Compound & Space group & Method & Result \\
\hline
sodium thallium scandium chloride NaTl2ScCl6 & P21/c & r²SCAN+rVV10 & m*_DOS (electrons) 5.0 m_e; effective density of states in the conduction band at 300 K 2.8e+20 cm^-3; CB1–CB2 separation 0.00 eV; m_h 1.9 m_e; hole density-of-states effective mass 3.1 m_e; hole effective density of states (Nv) at 300 K 1.4e+20 cm^-3 \\
Al2SnOCl6 & P21/c & r²SCAN+rVV10 & m*_DOS (electrons) 5.7 m_e; effective density of states in the conduction band at 300 K 3.5e+20 cm^-3; CB1–CB2 separation 0.00 eV; m_h 22 m_e; hole density-of-states effective mass 13 m_e; hole effective density of states (Nv) at 300 K 1.1e+21 cm^-3 \\
cesium bismuth chromium oxide CsBiCr2O8 & P-3 & r2SCAN & m*_DOS (electrons) 7.5 m_e; effective density of states in the conduction band at 300 K 5.2e+20 cm^-3; CB1–CB2 separation 0.10 eV; m_h 6.5 m_e; hole density-of-states effective mass 5.1 m_e; hole effective density of states (Nv) at 300 K 2.9e+20 cm^-3 \\
Ca3SbP & Pmmn & r²SCAN+rVV10 & m*_DOS (electrons) 0.52 m_e; effective density of states in the conduction band at 300 K 9.3e+18 cm^-3; CB1–CB2 separation 0.76 eV; m_h 0.73 m_e; hole density-of-states effective mass 1.2 m_e; hole effective density of states (Nv) at 300 K 3.4e+19 cm^-3 \\
magnesium indium titanium oxide MgIn2TiO6 & R3 & r2SCAN & m*_DOS (electrons) 0.49 m_e; effective density of states in the conduction band at 300 K 8.6e+18 cm^-3; CB1–CB2 separation 0.39 eV; m_h 4.4 m_e; hole density-of-states effective mass 6.4 m_e; hole effective density of states (Nv) at 300 K 4.1e+20 cm^-3 \\
cesium lutetium fluoride Cs2LuF5 & C2/m & r2SCAN & m*_DOS (electrons) 0.47 m_e; effective density of states in the conduction band at 300 K 8.1e+18 cm^-3; CB1–CB2 separation 1.17 eV; hole density-of-states effective mass 24 m_e; hole effective density of states (Nv) at 300 K 2.9e+21 cm^-3; VB1–VB2 splitting 0.00 eV \\
strontium scandium gallium oxide Sr2ScGaO5 & Cmc21 & r2SCAN & m*_DOS (electrons) 0.44 m_e; effective density of states in the conduction band at 300 K 7.4e+18 cm^-3; CB1–CB2 separation 0.52 eV; m_h 2.9 m_e; hole density-of-states effective mass 3.2 m_e; hole effective density of states (Nv) at 300 K 1.5e+20 cm^-3 \\
barium copper bromide BaCuBr5 & C2/c & r²SCAN+rVV10 & m*_DOS (electrons) 2.3 m_e; effective density of states in the conduction band at 300 K 8.5e+19 cm^-3; CB1–CB2 separation 0.28 eV; m_h 0.89 m_e; hole density-of-states effective mass 1.2 m_e; hole effective density of states (Nv) at 300 K 3.1e+19 cm^-3 \\